Simulation summary

With r2SCAN+SOC, we obtain for the Pd_{Mg}^{0} defect in MgTi2Pd4Zn (R-3m) (32-atom supercell) a density of electronic states g(E) within roughly 0.4 eV on either side of the Fermi level of 0.789 states/eV per atom.

With DFT-PBEsol, we obtain for LiTiSi2O6 (C2/c) an average volume per atom of 10 Å³ per atom.

With DFT-PBEsol, we obtain for Ag6CdHg2Sn3S6Se6 (P1) an E_mix (ref. Ag2HgSnS2Se2 and Ag2CdSnS2Se2, both P1) of 0.157 meV/atom.

Calculations on the (100) surface of Ca4FeO5 (I4/m) (11.0 Å film) with DFT-HSE06 yield a magnetic moment of 0.4 μB/atom.

Calculations on the (10-10) surface of TaReSi (P-62m) (5.9 Å film) with DFT-HSE06 yield a density of electronic states g(E) within roughly 0.2 eV on either side of the Fermi level of 0.540 states/eV per atom.

With DFT-r2SCAN, we obtain for the TiGeO4(100) surface (C2/m) (14.0 Å thick film) a surface formation energy of 1.3 J m-2.

With PBEsol+DMFT, we obtain for the potassium tetrafluoronickelate(001) surface (I4/mmm) (19.4 Å thick film) (remark: not the ground state) a computed energy gap of 6.5 eV.

Calculations on the Vac_{N}^{0} defect (next to 4 In and 2 Sc) in Sc2In2GaN5 (Immm) (30-atom supercell) with DFT-r2SCAN yield a mean radial displacement of the defect's first coordination shell (positive outward) of -0.004 Å and a maximum change in position of a host atom of 0.104 Å.